A neutral magnesium-on-indium antisite defect in AuIn2La3Mg3 (P31m, no. 157) (27-atom host supercell, chemical potentials taken from the elemental phases) was studied in PBEsol, where its defect formation enthalpy ΔHf equals 1.34 eV.